Calculated properties

At the r2SCAN level, Pt on W's site in amorphous WN (mean over sites) (remark: not checked against measurements; a learned potential made the glass; some hops end in hardly any well; some hops differ from the host atom's; some hops don't start from their lowest state; only 2 sites gave a value; sites were chosen for an easy hop of the host's atom) shows a difference in vacancy-mediated diffusion activation energy from W self-diffusion, taken as barrier difference less vacancy binding energy of -0.31 eV.